## BH2OC(CH3)(CHC(CH3)(O))* on Mo(111)
detailed balance with unit sticking on optB88-vdW//rev-vdW-DF2 results
remark: the same calculation in rev-vdW-DF2 missed its lab check on binding energies
log10 k_des(200 °C) in s⁻¹: -12.7
log10 k_des(300 °C) in s⁻¹: -7.2
log10 k_des(400 °C) in s⁻¹: -3.4

## Pt(111) with adsorbed N2H4
detailed balance with unit sticking on RPBE//rev-vdW-DF2 results
remark: the same calculation in rev-vdW-DF2 missed its lab check on binding energies
log10 k_des(200 °C) in s⁻¹: 9.1
log10 k_des(300 °C) in s⁻¹: 10.3
log10 k_des(400 °C) in s⁻¹: 11.1

## Rh(111) with adsorbed Al(CH3)3
detailed balance with unit sticking on rev-vdW-DF2 results
remark: this method missed its lab check on binding energies
log10 k_des(200 °C) in s⁻¹: -5.2
log10 k_des(300 °C) in s⁻¹: -1.2
log10 k_des(400 °C) in s⁻¹: 1.6

## Ru(0001) with adsorbed RuF4
detailed balance with unit sticking on r²SCAN+rVV10//rev-vdW-DF2 results
remark: the same calculation in rev-vdW-DF2 missed its lab check on binding energies; some starts fell apart, so it may be short-lived
log10 k_des(200 °C) in s⁻¹: -26.6
log10 k_des(300 °C) in s⁻¹: -18.8
log10 k_des(400 °C) in s⁻¹: -13.4

## O2 on the Si-terminated (111) surface of C54-phase TiSi2
detailed balance with unit sticking on rev-vdW-DF2 results
remark: this method missed its lab check on binding energies; some starts fell apart, so it may be short-lived
log10 k_des(200 °C) in s⁻¹: -9.6
log10 k_des(300 °C) in s⁻¹: -5.1
log10 k_des(400 °C) in s⁻¹: -2.0

## CH2NH adsorbate on the silicon-terminated (112) face of tetragonal-phase MoSi2
detailed balance with unit sticking on RPBE//rev-vdW-DF2 results
remark: the same calculation in rev-vdW-DF2 missed its lab check on binding energies
log10 k_des(200 °C) in s⁻¹: 6.4
log10 k_des(300 °C) in s⁻¹: 8.3
log10 k_des(400 °C) in s⁻¹: 9.6

## cyclo[CH2CH2CH2CHCH] adsorbed on Ni/Si-terminated NiSi(010) (axes b < a < c)
detailed balance with unit sticking on RPBE//rev-vdW-DF2 results
remark: the same calculation in rev-vdW-DF2 missed its lab check on binding energies
log10 k_des(200 °C) in s⁻¹: 10.0
log10 k_des(300 °C) in s⁻¹: 11.4
log10 k_des(400 °C) in s⁻¹: 12.4

## N(CH3)3 adsorbed on Al-terminated Al3Ta(110)
detailed balance with unit sticking on rev-vdW-DF2 results
remark: this method missed its lab check on binding energies
log10 k_des(200 °C) in s⁻¹: 6.2
log10 k_des(300 °C) in s⁻¹: 7.9
log10 k_des(400 °C) in s⁻¹: 9.1

## Ir(111) with adsorbed C2H2
detailed balance with unit sticking on optB88-vdW//rev-vdW-DF2 results
remark: the same calculation in rev-vdW-DF2 missed its lab check on binding energies
log10 k_des(200 °C) in s⁻¹: -13.0
log10 k_des(300 °C) in s⁻¹: -7.7
log10 k_des(400 °C) in s⁻¹: -4.0

## AlCpCl2 adsorbed on Al-terminated γ-TiAl(110)
detailed balance with unit sticking on optB88-vdW//rev-vdW-DF2 results
remark: the same calculation in rev-vdW-DF2 missed its lab check on binding energies
log10 k_des(200 °C) in s⁻¹: -3.7
log10 k_des(300 °C) in s⁻¹: 0.0
log10 k_des(400 °C) in s⁻¹: 2.5

## TiF3 surface species on an Al3Ti(110) slab with aluminum termination
detailed balance with unit sticking on rev-vdW-DF2 results
remark: this method missed its lab check on binding energies
log10 k_des(200 °C) in s⁻¹: -7.6
log10 k_des(300 °C) in s⁻¹: -3.1
log10 k_des(400 °C) in s⁻¹: 0.0

## HI(ads) on NiAl(110) with Al/Ni termination
detailed balance with unit sticking on r²SCAN+rVV10//rev-vdW-DF2 results
remark: the same calculation in rev-vdW-DF2 missed its lab check on binding energies; some starts fell apart, so it may be short-lived
log10 k_des(200 °C) in s⁻¹: 10.1
log10 k_des(300 °C) in s⁻¹: 10.7
log10 k_des(400 °C) in s⁻¹: 11.1